1. uncovered (111) face of palladium, surface Pd atom (bonded to 9 Pd, and to O of the adsorbate; 0.1 Å above the adsorbate-free surface's top heavy atom) beside intact adsorbed HCOOH, coverage 0.95 per nm²: PBEsol ΔSCF on r²SCAN+rVV10 geometries EB(Pd 3d5/2) (EF = 0, calibrated to one experimental line) 335.04 eV, binding energy offset of the palladium 3d5/2 photoemission peak from the substrate's own peak -0.05 eV